DFT results

1. Pd3Ti3Ge2Si (10-10) surface (No. 189), slab thickness = 5.7 Å: HSE06 vacuum work function 3.66 eV
2. AlY4SiNO8 (No. 14), substitutional C impurity at the N site, 1 in every 4 substituted: PBEsol total spin moment per cell 1 μB, maximum local spin moment 0.397 μB
3. Pd5Ca6 (No. 12), substitutional Au impurity at the Pd site (site 1 of 3), 1 in every 15 substituted: r²SCAN lattice parameter along the a axis 8.614 Å, b 14.90 Å, c 4.967 Å, avg. dopant–NN distance (8 neighbors) 3.079 Å, change in cell volume per atom 0.569 %
4. MnCs2Se2 (No. 72), substitutional Sb impurity at the Se site, 1 in every 12 substituted: AK13 (remark: not the ground state) total spin moment per cell 29 μB, maximum local spin moment 4.475 μB
5. Pt3Ba2 (No. 15), neutral missing Pt atom (site 1 of 2), supercell of 30 atoms: r²SCAN average outward relaxation of the first-neighbor shell around the defect 0.054 Å, largest host-atom relaxation distance 0.113 Å
6. Sc2AgZn (Pmma): HSE06 computed energy band gap 0.00 eV
7. Au4Y (No. 12), substitutional Cd impurity at the Au site, 1 in every 24 substituted: MACE-MPA-0 (machine-learned potential) energy of substitution 0.21 eV
8. SrCuInSe3 (P21/m), (010) surface, 10.1 Å film: HSE06 computed minimum vertical band gap 2.045 eV
9. LaK2O6I (No. 225), substitutional N impurity at the O site, 4.17% N doping: AM05 computed widest gap in the density of states around EF 1.689 eV, computed gap between the highest occupied and lowest unoccupied levels 0.000 eV
10. Cd6ZnSe3Te4 (Cm): r²SCAN formation enthalpy -0.64 eV per atom
11. CaHf2Ir2 (I4/mmm): r²SCAN lattice parameter along the a axis 4.442 Å, c 11.12 Å, theoretical density 11.83 g/cm^3, mean nearest-neighbour distance 2.783 Å, minimum atomic pair distance r_min 2.586 Å
12. Ga3FeMg2 (1 1 0) surface (No. 63), slab thickness = 9.0 Å: HSE06 total magnetic moment per atom 0.43 μ_B/atom
13. ZrSe2I2, Hf substituting for Zr in a sheet, 25% Hf: HSE06 computed widest gap in the density of states around EF 2.202 eV, computed gap between the highest occupied and lowest unoccupied levels 2.202 eV
14. Sc3InGaN5 (Imm2), (010) surface, 4.5 Å film: MS0 valence band maximum below the vacuum level 4.10 eV
15. Ga6Y2La (No. 162), neutral La antisite on the Y site, 27-atom cell, chemical potentials of the pure elements: HSE06 (remark: doubtful: it includes the strain energy of another functional's geometry) defect formation energy -0.09 eV
16. In3AlP2Sb2 (Amm2): PBEsol+D3(BJ) (remark: doubtful: it includes the strain energy of another functional's geometry) formation enthalpy -0.06 eV per atom